Computed values

Formula  Space group  Case  Theory  Surface energy [J m-2]
ordered BeTe0.75Se0.25 (210) surface  P-43m  -  r2SCAN+rVV10  0.92
ε-NbN (10-12) surface  -  -  DFT (r2SCAN)  1.68
HfAgRbTe3 (10-2) surface  P2_1/m  -  DFT (r2SCAN)  0.27
Cu3Ru4O12  Im-3  (411) surface  DFT (r2SCAN)  1.59
CuTi2Si2 (311) surface  C2/m  -  DFT (r2SCAN)  1.95
Mg3Cs2Te4 (010) surface  Ibam  -  r2SCAN+rVV10  0.36
sillenite Bi12GeO20 (110) surface  -  -  DFT (r2SCAN)  0.56
wurtzite-stannite Cu2CdGeS4  Pmn21  (110) surface  r2SCAN+rVV10  0.48